DFT results

## interstitial H in loosely packed, low-density amorphous InGaZnO4 (5.24 g/cm³), 168-atom supercell, sample 3
r2SCAN + transition-state theory results
remark: a learned potential made the glass; the activation energy is too high, to judge by measurements
log10 of the defect's diffusivity in cm²/s (at 100 °C, Fermi level at the conduction band minimum, with trapping at charge -1): -16.2
log10 of the defect's diffusivity in cm²/s (at 200 °C, Fermi level at the conduction band minimum, with trapping at charge -1): -13.5
log10 of the defect's diffusivity in cm²/s (at 300 °C, Fermi level at the conduction band minimum, with trapping at charge -1): -11.7
log10 of the defect's diffusivity in cm²/s (at 400 °C, Fermi level at the conduction band minimum, with trapping at charge -1): -10.4